hydroxylated monoclinic HfO₂(001) surface (7.6 bridging OH/nm²), adsorbed product of the step O-H* + HfCl4 → O-HfCl3* + HCl, coverage 0.95 per nm² by r2SCAN on r2SCAN+rVV10 geometries (remark: the product may have lower forms) → E_vac(with adsorbate) − E_vac(without adsorbate) 1.06 eV
amorphous In-Ga-O with In:Ga = 3:1, O atom (bonded to 4 In; 2.35 Å from the defect) at interstitial H (charge -1; as H on metal; nearest metals In at 1.8 Å, In at 2.0 Å, Ga at 2.8 Å, In at 3.0 Å and Ga at 3.1 Å) by LAK on r2SCAN geometries (remark: such values missed their lab check; a learned potential made the glass; usually not the lowest form at this charge; the sign means little, as η is near 1) → electric quadrupole coupling constant C_Q of the O-17 nucleus 2.95 MHz
unsupported (011) nanosheet comprising 7 cationic layers of orthorhombic Pbcn-Hf₀.₅Zr₀.₅O₂, indexed on a 4.9 × 5.7 × 5.2 Å cell, Hf and Zr in alternate planes, bare by r2SCAN on r2SCAN+rVV10 geometries (remark: not checked against measurements) → specific surface energy (mean of both faces) 1.72 J/m², relative energy ΔE referenced to monoclinic P21/c bulk 694.7 meV per cation, E(parent bulk) − E(monoclinic P21/c bulk) 107.4 meV per cation, magnitude of the vacuum-level offset between the two faces 0.25 eV
the reaction CH2CCH* → CHCCH* + H* on Si-terminated IrSi(011) (axes b < a < c) by RPBE//rev-vdW-DF2 → Ea from the adsorbed reactant 1.13 eV